Computed values

crystal; method; remark; result
Cu diffusion along the (11-21)[1-100] symmetric tilt grain boundary in hcp Ru; r2SCAN meta-GGA; this method missed its lab check; "activation energy including any defect formation (along [1-100]) 3.19 eV; activation energy including any defect formation (along [11-2-6]) 3.19 eV; activation energy in the easiest direction minus the bulk's -1.56 eV; activation energy in the easiest direction minus the bulk's, plus the segregation energy -2.10 eV"
Au diffusion along the Σ5 (210)[001] symmetric tilt grain boundary in fcc Cu; DFT (PBEsol); the same calculation in r2SCAN missed its lab check; "activation energy including any defect formation (along [001]) 1.34 eV; activation energy including any defect formation (along [1-20]) 1.34 eV; activation energy in the easiest direction minus the bulk's -0.59 eV; activation energy in the easiest direction minus the bulk's, plus the segregation energy -1.17 eV"
grain boundary diffusion of Ge along the Σ5 (310)[001] symmetric tilt grain boundary in fcc Au; r2SCAN meta-GGA; "this method missed its lab check; may depend on the cell's width"; "activation energy including any defect formation (along [001]) 0.57 eV; activation energy in the easiest direction minus the bulk's -0.09 eV; activation energy in the easiest direction minus the bulk's, plus the segregation energy -0.73 eV"
Zn diffusion along the Σ5 (210)[001] symmetric tilt grain boundary in fcc Al; r2SCAN meta-GGA; this method missed its lab check; "activation energy including any defect formation (along [001]) 0.65 eV; activation energy including any defect formation (along [1-20]) 0.96 eV; activation energy in the easiest direction minus the bulk's -0.76 eV; activation energy in the easiest direction minus the bulk's, plus the segregation energy -0.97 eV"